## TiSi2 (Fddd), H migration by the interstitial mechanism, with a the shortest axis and c the longest
r²SCAN results
remark: not checked against measurements
migration energy Em within the (001) plane excluding ZPE: 0.39 eV
energy barrier to diffusion parallel to the (001) plane including zero-point vibrational energy: 0.37 eV

## titanium aluminum nitride TiAlN2 (I4_1/amd), H_i migration
r²SCAN results
remark: not checked against measurements; by separate channels that join only at a higher energy
migration energy Em within the (001) plane excluding ZPE: 0.34 eV
energy barrier to diffusion parallel to the (001) plane including zero-point vibrational energy: 0.25 eV

## titanium (P6_3/mmc), C_i migration
r2SCAN+rVV10 on rescaled r2SCAN geometries results
remark: the same calculation in r2SCAN missed its lab check on diffusivities
migration energy Em within the (001) plane excluding ZPE: 1.99 eV
Em in the (001) plane (incl. r2SCAN ZPE): 1.95 eV

## divanadium nitride (P-31m), H_i migration
r²SCAN results
remark: not checked against measurements; reaching this path from the most stable site may cost more
migration energy Em within the (001) plane excluding ZPE: 0.68 eV
energy barrier to diffusion parallel to the (001) plane including zero-point vibrational energy: 0.73 eV

## titanium trialuminide (I4/mmm), O_i migration
RPBE on rescaled r2SCAN geometries results
remark: not checked against measurements
migration energy Em within the (001) plane excluding ZPE: 0.27 eV
Em in the (001) plane (incl. r2SCAN ZPE): 0.27 eV

## Ti2AlC (P63/mmc), B migration by the interstitial mechanism
PBEsol on rescaled r2SCAN geometries results
remark: not checked against measurements
migration energy Em within the (001) plane excluding ZPE: 1.05 eV
Em in the (001) plane (incl. r2SCAN ZPE): 1.03 eV

## TaN (P-6m2), C migration by the interstitial mechanism, at rest C takes a site of N and pushes that atom out
RPBE on rescaled r2SCAN geometries results
remark: not checked against measurements; a lower path may have been missed
migration energy Em within the (001) plane excluding ZPE: 2.48 eV
Em in the (001) plane (incl. r2SCAN ZPE): 2.44 eV

## niobium trialuminide (I4/mmm), O_i migration
PBEsol on rescaled r2SCAN geometries results
remark: not checked against measurements
migration energy Em within the (001) plane excluding ZPE: 0.65 eV
Em in the (001) plane (incl. r2SCAN ZPE): 0.65 eV

## titanium aluminide (P4/mmm), H_i migration
r2SCAN+rVV10 on rescaled r2SCAN geometries results
remark: not checked against measurements; run without spin, though r2SCAN would give the crystal moments
migration energy Em within the (001) plane excluding ZPE: 0.54 eV
Em in the (001) plane (incl. r2SCAN ZPE): 0.57 eV

## Ru-Al compound Ru2Al3 (I4/mmm), O_i migration
r2SCAN+rVV10 on rescaled r2SCAN geometries results
remark: not checked against measurements
migration energy Em within the (001) plane excluding ZPE: 0.34 eV
Em in the (001) plane (incl. r2SCAN ZPE): 0.30 eV

## Ni-Al compound Ni2Al3 (P-3m1), C_i migration
r²SCAN results
remark: not checked against measurements
migration energy Em within the (001) plane excluding ZPE: 0.52 eV
energy barrier to diffusion parallel to the (001) plane including zero-point vibrational energy: 0.49 eV

## diniobium nitride (P-31m), H_i migration
r2SCAN+rVV10 on rescaled r2SCAN geometries results
remark: not checked against measurements; reaching this path from the most stable site may cost more
migration energy Em within the (001) plane excluding ZPE: 0.54 eV
Em in the (001) plane (incl. r2SCAN ZPE): 0.61 eV